Computed values

GGA-PBEsol predicts that a neutral missing Sr atom (12-fold site) in Nb3Sr4O10 [I4/mmm] (34 atoms per supercell, pure elements as reference) has a formation energy of 2.2 eV. r2SCAN+D3(BJ)-ATM predicts that a neutral Se-on-P antisite in Zn4P6N12Se [I-43m] (46-atom cell, from the pure elements) has a formation energy of 8.0 eV. HSE predicts that a neutral missing C atom (site 2 of 3) in Zr7C3N4 [Cm] (42 atoms per supercell, pure elements as reference) (remark: doubtful: it includes the strain energy of another functional's geometry) has a formation energy of 1.9 eV. r2SCAN+D3(BJ)-ATM predicts that a neutral missing Bi atom in BiTi3 [C2] (supercell of 32 atoms, under titanium-rich conditions) (remark: doubtful: it includes the strain energy of another functional's geometry) has a formation energy of 2.2 eV. r2SCAN+SOC gives a neutral La-on-Sc antisite (site 2 of 2) in LaYSc6 [P-6m2] (24-atom cell, from the pure elements) (remark: doubtful: it includes the strain energy of another functional's geometry) a formation energy of 0.0 eV. r2SCAN+SOC gives the neutral Y self-interstitial in RhY3Si3 [P-1] (28 atoms per supercell, pure elements as reference) (remark: doubtful: it includes the strain energy of another functional's geometry) a formation energy of 4.3 eV. DFT-LDA predicts that a neutral missing Y atom in AlAgYCa [F-43m] (32 atoms per supercell, pure elements as reference) (remark: doubtful: it includes the strain energy of another functional's geometry) has a formation energy of 2.6 eV. GGA-PBEsol gives a neutral missing Cu atom in RhZnCuO4 [Imma] (28 atoms per supercell, pure elements as reference) a formation energy of 1.6 eV. r2SCAN+rVV10 predicts that a neutral missing O atom (site 1 of 4) in monazite-type anhydrous calcium sulfate (24 atoms per supercell, pure elements as reference) has a formation energy of 3.4 eV. GGA-PBEsol predicts that a neutral missing Au atom (11-fold site) in Ag7Au4 [P-6m2] (supercell of 33 atoms, under gold-rich conditions) (remark: doubtful) has a formation energy of 0.7 eV. r²SCAN gives a neutral missing Ga atom (next to 3 As, 1 Ga, 1 In and 1 Sb) in ordered In0.25Ga0.75As0.25Sb0.75 [Cm] (32 atoms per supercell, pure elements as reference) a formation energy of 0.1 eV. HSE predicts that a neutral La vacancy (next to 2 Au and 5 Pt) in La4Pt3Au [Pmm2] (32-atom cell, from the pure elements) (remark: doubtful: it includes the strain energy of another functional's geometry) has a formation energy of 3.2 eV. r2SCAN+D3(BJ)-ATM predicts that a neutral H interstitial in Zr5Ge4 [P63/mcm] (supercell of 36 atoms, under zirconium-rich conditions) has a formation energy of 0.0 eV. HSE gives a neutral Bi antisite on the Sn site in Bi4Sn2In5 [P2/m] (33 atoms per supercell, pure elements as reference) (remark: doubtful: it includes the strain energy of another functional's geometry) a formation energy of -0.1 eV. BEEF-vdW gives a neutral Ni antisite on the Ga site in Ga2NiCo2IrFe2 [P-4m2] (32 atoms per supercell, pure elements as reference) (remark: doubtful: it includes the strain energy of another functional's geometry) a formation energy of 0.7 eV. r2SCAN+SOC gives a neutral missing N atom (next to 6 Nb) in ordered Ta0.6Nb0.4N [P-6m2] (40 atoms per supercell, pure elements as reference) a formation energy of 4.9 eV. r2SCAN+SOC predicts that a neutral Ge antisite on the Zn site (8-fold site) in ordered Ru2ZnSn0.5Ge0.5 [P4/mmm] (32 atoms per supercell, pure elements as reference) (remark: doubtful: it includes the strain energy of another functional's geometry) has a formation energy of -0.7 eV. HSE gives a neutral missing Y atom in GaSc2Y2N5 [R-3m] (30 atoms per supercell, pure elements as reference) (remark: doubtful: it includes the strain energy of another functional's geometry) a formation energy of 10.0 eV. GGA-PBEsol predicts that a neutral Ga vacancy in GaAlBi2 [R3m] (28-atom cell, from the pure elements) has a formation energy of 1.2 eV. PET-OMat-S (machine-learned potential) predicts that a neutral missing Ag atom (site 4 of 4) in GaIn2Ag9 [P4/mmm] (24 atoms per supercell, pure elements as reference) has a formation energy of 0.4 eV. MS0 predicts that a neutral Zn antisite on the Sc site in Zn4ScLa [F-43m] (24 atoms per supercell, pure elements as reference) (remark: doubtful: it includes the strain energy of another functional's geometry) has a formation energy of 1.0 eV. r²SCAN predicts that a neutral missing Al atom (site 4 of 4) in Al4In2P5Sb [P3m1] (36 atoms per supercell, pure elements as reference) has a formation energy of 4.7 eV. DFT-LDA predicts that a neutral missing Ge atom (site 1 of 2) in ordered Ge0.125Si0.875 [R3m] (supercell of 48 atoms, under germanium-rich conditions) (remark: doubtful: it includes the strain energy of another functional's geometry) has a formation energy of 3.7 eV. r²SCAN predicts that a neutral V vacancy (site 2 of 2) in V2W [P63/mmc] (36-atom cell, V-rich) has a formation energy of 2.7 eV.